| Compound | Space group | Case | Theory | Result |
|---|---|---|---|---|
| L12 scandium trialuminide | Pm-3m | - | LDA | volume per atom 16.4 Å³ per atom |
| zinc gallium oxide Zn2Ga2O5 | R3m | -3% biaxial strain in the (10-10) plane | PBEsol | strain energy per atom 13.67 meV/atom; mean in-plane stress (negative in compression) -6.646 GPa |